Simulation summary

Compound, Symmetry, Theory, Volume per atom [Å³/atom]
SrSiF6, Fm-3m, optB88-vdW, 18